{"formula": "the reaction CH3C(CH)O* → CH3C(C)O* + H* on Al-terminated RuAl(100)", "xc": "RPBE//rev-vdW-DF2", "remark": "a much lower path may exist", "activation barrier relative to the adsorbed reactant [eV]": 1.75}
{"formula": "Ca_Hf + V_O complex at the (010)-plane 180° domain wall in Pca2₁ orthorhombic Hf0.5Zr0.5O2", "case": "with the tetragonal pattern reversed and the polar layers in register, which is locally Pbca, cations ordered in planes that alternate along c, charge 0, defect at (0, 0, 0) and (0.25, -0.25, 0.25) of the non-polar parent's cell, 3-fold O site, one defect per 53 Å² of wall", "xc": "r2SCAN on r2SCAN+rVV10 geometries", "remark": "not checked against measurements", "E_bind (defect–wall, positive when attractive) [eV]": 0.090, "absolute difference in defect energy between the two domains [eV]": 0.000}
{"formula": "HfO2 (hafnia)", "sg": "Pca2_1, orthorhombic", "case": "Ag-for-Hf substitution", "xc": "DFT-HSE06", "minimum stable charge state [e]": -3}
{"formula": "B20 PtAl", "sg": "P213", "xc": "RPBE", "remark": "not checked against measurements", "electron-phonon coupling constant λ": 0.208, "electron–phonon transport coupling parameter": 0.226, "logarithmic mean phonon energy, ω_log [meV]": 15.9}
{"formula": "clean (100)-oriented tungsten surface", "case": "one impact of a neutral 8 eV He atom, incident along the normal, on a line that passes 1.45 Å from W at the top and 1.70 Å from W at the top, slab at 0 K", "xc": "r2SCAN molecular dynamics", "remark": "not checked against measurements; one trajectory, not a mean", "number of unhealed bond breaks in the slab": 0.00}
{"formula": "O at an interstitial site in low-density amorphous InGaZnO4, ρ = 4.75 g cm⁻³", "case": "at a site where it rests at charge 0 as a peroxide ion, with O bonded to Ga at 1.94 Å, Zn at 2.21 Å, and O bonded to Ga at 2.05 Å, In at 2.21 Å, Fermi level at the conduction band minimum, against ½O2", "xc": "HISS", "remark": "a learned potential made the glass; not checked against measurements, and a related check on crystals missed; one site in one model; includes a lasting rearrangement of the glass", "formation energy in charge state -2 [eV]": -2.60}
{"formula": "initially bare m-ZrO2(-111) after substitution of 0.8 O/nm² by 2 F per O removed", "case": "reaction O(surface) + F2(g) → 2 F(surface) + 1/2 O2(g), cell area 1.33 nm²", "xc": "r2SCAN+rVV10", "remark": "not checked against measurements", "average ΔE of reaction over the coverage range from zero to the present coverage [eV]": -5.81}
{"formula": "the reaction CH2CHCHCH2O* → CH2CHCCH2O* + H* on Ru(10-11)", "xc": "harmonic transition-state theory on RPBE//rev-vdW-DF2", "lg(k_fwd/s⁻¹) at 200 °C": 11.9, "lg(k_fwd/s⁻¹) at 300 °C": 12.2, "lg(k_fwd/s⁻¹) at 400 °C": 12.3, "base-10 logarithm of the per-site reverse rate constant in s⁻¹ at 300 °C and unit coverages": 7.7}